Calculated properties

A Sc-for-Al substitution neighboring a Ti-for-Al substitution (ScAl–TiAl) in wurtzite aluminium nitride (charge 0, spin 1/2, about Cs symmetry, nucleus: Al with 4 N at 1.88 to 1.91 Å, 2.98 Å from the atom with the most spin, mean of 2 alike) was studied in r2SCAN on HSE06 geometries (remark: the isotropic part lacks core polarization), where its isotropic ²⁷Al hyperfine coupling a equals 3.68 MHz and its axial ²⁷Al hyperfine coupling b (A∥ = a + 2b) equals 0.55 MHz.
A Pb-for-Al substitution (PbAl) in corundum (aluminum(III) oxide) (charge 0, spin 1/2, about C3 symmetry, nucleus: Al with 6 O at 1.81 to 1.99 Å, 3.17 Å from the atom with the most spin, mean of 3 alike) was studied in r2SCAN on HSE06 geometries (remark: the isotropic part lacks core polarization), where its isotropic ²⁷Al hyperfine coupling a equals -4.83 MHz and its axial ²⁷Al hyperfine coupling b (A∥ = a + 2b) equals 0.35 MHz.